Calculated properties

Calculations on a free-standing 1.23 nm thick (111) film of CoSi2 in Fm-3m (12 atomic layers, both faces Si-terminated and cut 0.77 Å above the next Co layer, with 8.2 Cl atoms/nm² adsorbed in an ordered layer on the top face, 300 K, current along [1-21]) with r2SCAN meta-GGA (remark: not checked against measurements) yield a ballistic conductance per width (Fermi level shifted by -0.2 eV) of 12.5 G₀/nm, a ballistic conductance per width (Fermi level shifted by -0.1 eV) of 12.1 G₀/nm, a ballistic conductance per width (Fermi level shifted by +0.1 eV) of 9.72 G₀/nm and a ballistic conductance per width (Fermi level shifted by +0.2 eV) of 8.63 G₀/nm.